DFT results

DFT-PBEsol gives Al₂CoIr₂FeZr₂ (space group P4̄m2) (+1.5% strain along [001], no Poisson relaxation) a theoretical band gap of 0.00 eV. DD-r²SCANH gives C14H12O8S4 (space group P-1) (-0.5% uniaxial strain along [001]) a theoretical band gap of 2.78 eV.